Computed values

We ran DFT (PBEsol) on the point defect Zr_Pd in cubic PdSe2 (#205) (1 of 8 replaced) and found that its density of states within about 0.4 eV of the Fermi level is 0.629 states/eV per atom.